Computed values

amorphous InGaZnO4, Ga atom (bonded to 4 O; 2.76 Å from the defect) at an O vacancy holding two H (charge 0; as two H on metals; the missing O was bonded to 3 In and 1 Zn; nearest metals Zn at 1.9 Å, In at 2.2 Å, In at 2.2 Å, In at 2.3 Å and Zn at 3.0 Å)
functional: HSE06 on r2SCAN geometries
remark: such values missed their lab check; a learned potential made the glass
C_Q(⁷¹Ga): -19.1 MHz